Calculations on a surface W atom (bonded to 10 W, and to Cl and Si of the adsorbate; 0.1 Å above the adsorbate-free surface's top heavy atom) beside intact adsorbed SiH2Cl2 on uncovered (110) face of tungsten (adsorption density 0.88 nm⁻²) with PBEsol ΔSCF on r2SCAN+rVV10 geometries (remark: its lab check passed, but had no case like this; at best metastable, as a reacted form is lower) yield a core-level W 4f7/2 binding energy (from the Fermi level, calibrated to one measured line) of 31.31 eV and a core-level W 4f7/2 binding-energy shift (relative to the substrate's own line) of -0.08 eV.